Calculated properties

Q: What does PET-OMat-S (machine-learned potential) give for Ba₂Pd₃As₃ [Immm]?
A: The average volume per atom is 23.3 Å³ per atom.